First-principles data

ZrFe2Ge2(001) surface (space group I4/mmm) by learned potential, on a structure that it relaxed and DFT didn't -> adsorption energy of H by a learned potential, which relaxed the structure -0.36 eV, adsorption energy of N by a learned potential, which relaxed the structure -0.44 eV, adsorption energy of H less that of N by a learned potential, which relaxed the structure 0.08 eV
Hf5Ge3Si (space group P63/mcm) by BEEF-vdW -> density 11.42 g/cm³, states at Fermi level 0.37 per eV per atom
SrPtGe3 (space group I4mm) by r2SCAN+rVV10 -> net moment 0.00 μB/atom
Lu3In5(111) surface (space group Cmcm) by PBE -> work function 4.00 eV
Y5Ni2Pb (space group Pmmn) by r2SCAN -> net moment 0.00 μB/atom
Fe8Be4Si4H (space group Pm), nonmagnetic calculation by r2SCAN -> volume 9.1 Å³/atom
surface of H3CO–Si–Si(O)(O)–H dimers strained by −1% by PBE -> strain and crowding energy 1.09 eV per dimer, ionisation energy 3.79 eV
ThRh3 (space group Pm-3m) by PBE -> net moment 0.00 μB/atom
double perovskite Pb2MgTeO6 (space group R-3) by HSE06 -> calculated band gap 4.06 eV
LiCaRu4P4 (space group Cmmm), (001) surface by RPBE -> barrier to splitting gaseous N2 in RPBE 1.03 eV, barrier to splitting adsorbed N2 in RPBE 1.28 eV, transition-state energy for splitting N2 in RPBE 1.03 eV, adsorption energy of whole N2 in RPBE -0.25 eV, energy of N2's fragments side by side in RPBE -0.57 eV
Fe2PdSb2Te4 (space group P21/c) by r2SCAN+rVV10 -> energy of formation -0.10 eV/atom
Be9Te6Se2Br2 (space group P222) by r2SCAN+rVV10 -> volume 21.7 Å³/atom
TbAl2C2H (space group R-3m) by r2SCAN (remark: 4f moments left out) -> net moment 0.00 μB/atom
Ca2SiSe4 (space group Pnma) by r2SCAN+U ΔSCF, scaled to measurement -> estimated energy of Eu²⁺'s lowest 4f-5d absorption 2.30 eV
orthorhombic K3SbS4, interstitial H (H_{i}) by the study of a defect (r2SCAN+rVV10, against HSE06's band edges) -> defect's formation energy in mid-gap, under the growth that favours it 1.44 eV
NbRuBi (space group I4mm) by r2SCAN+rVV10 (remark: the magnetic order is undecided) -> net moment 0.10 μB/atom